DFT results

Ti2Fe2Rh2ZnAl (space group P-4m2) by BEEF-vdW -> ΔE<sub>f</sub> -0.56 eV per atom
AuIn3P2Te2 (space group P-4m2) by PBEsol -> ΔE<sub>f</sub> -0.18 eV per atom
intermetallic Pt<sub>5</sub>Ru<sub>2</sub>Al<sub>7</sub> (space group Cmmm) by PBEsol -> ΔE<sub>f</sub> -0.90 eV per atom
Lu<sub>2</sub>SeSi (space group R-3m) by r²SCAN+D3(BJ)-ATM -> ΔE<sub>f</sub> -1.41 eV per atom
intermetallic Zr<sub>6</sub>TiV<sub>3</sub>Ag<sub>2</sub> (space group I4mm) by PBEsol (remark: doubtful) -> ΔE<sub>f</sub> 0.06 eV per atom
In<sub>4</sub>PSb<sub>3</sub> (space group I-42m) by PBEsol -> ΔE<sub>f</sub> -0.09 eV per atom
barium aluminum oxide Ba<sub>7</sub>Al<sub>3</sub>O<sub>2</sub> (space group Cmmm) by r2SCAN -> ΔE<sub>f</sub> -1.02 eV per atom
intermetallic In<sub>5</sub>Ga<sub>3</sub>Bi<sub>8</sub> (space group C2/m) by SevenNet-l3i5 (machine-learned potential) -> ΔE<sub>f</sub> 0.08 eV per atom
La3YIn4 (space group P4/mmm) by PBEsol -> ΔE<sub>f</sub> -0.54 eV per atom
NiAl (nickel monoaluminide) (space group P2<sub>1</sub>3) by PBEsol -> ΔE<sub>f</sub> -0.65 eV per atom [observed: NiAl (CsCl type, Pm-3m): formation enthalpy = -28.3 kcal/mol (298 K)]
zirconium titanium sulfide ZrTi<sub>3</sub>S<sub>8</sub> (space group R-3m) by rev-vdW-DF2 -> ΔE<sub>f</sub> -1.50 eV per atom
intermetallic TaAgCu (space group P4/nmm) by PBEsol -> ΔE<sub>f</sub> 0.06 eV per atom
HfTiP (space group P-62m) by PBEsol -> ΔE<sub>f</sub> -1.19 eV per atom
Re<sub>2</sub>Se<sub>4</sub>TaTe<sub>2</sub> (space group P3m1) by rev-vdW-DF2 -> ΔE<sub>f</sub> -0.12 eV per atom
Na<sub>2</sub>SiTe<sub>4</sub>Zn (space group I-4) by HSE06 (remark: doubtful: it relaxed to a cell whose proportions differ from the given one's by over 8%) -> ΔE<sub>f</sub> -0.61 eV per atom
Ni3Ag2CuSn2 (space group Pm) by WC (remark: doubtful: it includes the strain energy of another functional's geometry) -> ΔE<sub>f</sub> 0.06 eV per atom